At the r2SCAN molecular dynamics level, the recoil ejection of S from the surface of clean Cu(111) surface after addition of 13.7 S/nm² (one trajectory with 7.492 eV imparted along the outward normal to the topmost atom, S, held to the surface by 4 S-Cu bonds, 0.66 nm² surface cell at 0 K) shows a normal kinetic energy of the S atom at 8.14 fs of 6.59 eV, a normal kinetic energy of the S atom at 17.31 fs of 4.58 eV, a normal kinetic energy of the S atom at 26.71 fs of 2.81 eV, a normal kinetic energy of the S atom at 42.14 fs of 1.39 eV, a normal kinetic energy of the S atom at 63.4 fs of 0.74 eV and a normal kinetic energy of the S atom at 88.88 fs of 0.42 eV.